Calculations on WMo<sub>3</sub>S<sub>8</sub> [No. 44] (+1.6% biaxial strain in the (010) plane) with PBE+D3(BJ) yield an average volume per atom of 17.8 Å^3/atom.
Calculations on MnCrGa2 [Fm-3m] (+0.75% shear strain between [110] and [001]) with DFT-LDA yield a calculated band-gap energy of 0.00 eV.